Q: What does WC give for Ba2CaTaS6 (C2/m, #12)?
A: The D(E) averaged from about 0.2 eV below to about 0.2 eV above E_F is 0.820 states/eV per atom.

Q: What does WC give for ruthenium metal (uniaxial strain ∥ [11-20]: +0.75%)?
A: The D(E) averaged from about 0.2 eV below to about 0.2 eV above E_F is 0.813 states/eV per atom, the average Fermi velocity is 6.451 10⁵ m/s, the ΔE vs. the undeformed cell is 1.244 meV/atom and the σ (uniaxial, tension positive) is 3.983 GPa.

Task: estimate the vdW-DF2 result for Ba2RuZnO6 (Fm-3m) (remark: not the ground state).
Answer: D(E) averaged from about 0.2 eV below to about 0.2 eV above E_F 0.512 states/eV per atom, spin polarization around the Fermi energy 94.34 % and largest single-site spin moment (m_max) 1.167 μB

Q: What does TM give for NbAl5 (R32, #155)?
A: The D(E) averaged from about 0.2 eV below to about 0.2 eV above E_F is 0.245 states/eV per atom.

Task: estimate the r2SCAN result for Ti5Co (P4/mmm, #123).
Answer: D(E) averaged from about 0.2 eV below to about 0.2 eV above E_F 1.064 states/eV per atom, spin polarization around the Fermi energy -0.48 % and largest single-site spin moment (m_max) 1.084 μB

Task: estimate the r2SCAN result for TaNbPd4 (Cmmm, #65).
Answer: D(E) averaged from about 0.2 eV below to about 0.2 eV above E_F 0.522 states/eV per atom

Q: What does MVS give for GaB3N2Sb2 (Pm, #6)?
A: The D(E) averaged from about 0.2 eV below to about 0.2 eV above E_F is 0.233 states/eV per atom.

Task: estimate the HSE06 result for Y6NiGe2 (P-62m).
Answer: D(E) averaged from about 0.2 eV below to about 0.2 eV above E_F 1.020 states/eV per atom

Task: estimate the MS2 result for HfNi3Si4 (Pm, #6) ((010)-plane biaxial strain: -4.5%).
Answer: D(E) averaged from about 0.2 eV below to about 0.2 eV above E_F 0.455 states/eV per atom

Task: estimate the PBEsol result for WMoRu5Ag (Amm2, #38) ((001)-plane biaxial strain: +2.4%) (remark: doubtful: the average over energy may be far from the value at the Fermi level itself, and can even change the other way).
Answer: D(E) averaged from about 0.2 eV below to about 0.2 eV above E_F 0.816 states/eV per atom

Task: estimate the BEEF-vdW result for In3GaAs4 (I4/mmm, #139).
Answer: D(E) averaged from about 0.2 eV below to about 0.2 eV above E_F 0.568 states/eV per atom

Q: What does PBEsol give for Mn4CoAl5 (P4/mmm, #123)?
A: The D(E) averaged from about 0.2 eV below to about 0.2 eV above E_F is 0.470 states/eV per atom, the spin polarization around the Fermi energy is -27.81 % and the largest single-site spin moment (m_max) is 2.231 μB.

Q: What does SCAN give for Cr2Mn3Al (P4/mmm, #123) (at p = 7.5 GPa)?
A: The D(E) averaged from about 0.2 eV below to about 0.2 eV above E_F is 0.463 states/eV per atom.

Q: What does r2SCAN give for Sc6HfGeN (F-43m, #216)?
A: The D(E) averaged from about 0.2 eV below to about 0.2 eV above E_F is 0.987 states/eV per atom.

Task: estimate the AM05 result for Pt2Si (P63/mmc).
Answer: D(E) averaged from about 0.2 eV below to about 0.2 eV above E_F 0.422 states/eV per atom

Q: What does vdW-DF2 give for L12 TaCo3 (Pm-3m, #221) (+3% uniaxial deformation along [111], cell otherwise fixed)?
A: The D(E) averaged from about 0.2 eV below to about 0.2 eV above E_F is 0.974 states/eV per atom and the average Fermi velocity is 2.526 10⁵ m/s.